Computed values

| Formula | Case | Method | Remark | Base-10 logarithm of the uptake rate on W(110) relative to SiO₂ at 150 °C | Base-10 logarithm of the uptake rate on W(110) relative to SiO₂ at 250 °C |
|---|---|---|---|---|---|
| clean W(110) vs. amorphous SiO₂ with 4.1 OH/nm² | initial uptake of Hf(NO3)4 after the inhibitor bis(dimethylamino)dimethylsilane (100 Pa; a full layer wherever it stays), precursor partial pressure 10 Pa | transition-state theory on rev-vdW-DF2//r²SCAN+rVV10 (no better than guessing on published processes) | this method missed its lab check on sticking probabilities; first steps on ideal surfaces, not a film's selectivity; one patch of a glass that a learned potential made; the slab has a lower form; this approach missed its lab check on selectivity; uptake on SiO2 is rough; uptake on W(110) may be too high | 14.0 | 12.5 |